Crystal & Space group & System & Theory & Remark & Result \\
\hline
ordered Hf0.5Ti0.5O2 & #119 & +0.75% shear, axes [110] and [001] & DFT (PBE) & doubtful: the cells may differ in a second way, such as a distortion that only some of them made, so their differences needn't come from the stated change & average nearest-neighbor distance ⟨d_NN⟩ 1.948 Å; shortest O–neighbor distance in the first coordination shell 1.892 Å \\
SiGe3O8 & Immm & -3% biaxial strain in the (001) plane, other dimensions held & DFT (PBE) & - & directional harmonic mean hole mass ⟨1/m_h*⟩⁻¹ 1.299 m_0; strain energy 39.56 meV per atom; direction-averaged in-plane stress σ_ip (positive for tension) -23.79 GPa \\
L12 triiron aluminide & #221 & - & vdW-DF & - & softest optical mode frequency at q = 0 (negative if unstable) 214.4 cm⁻¹ \\
ordered Sn0.5Ge1.5SiN4 & #6 & +4.5% shear, axes [001] and [010] & DFT (PBE) & doubtful & directional harmonic mean hole mass ⟨1/m_h*⟩⁻¹ 1.471 m_0 \\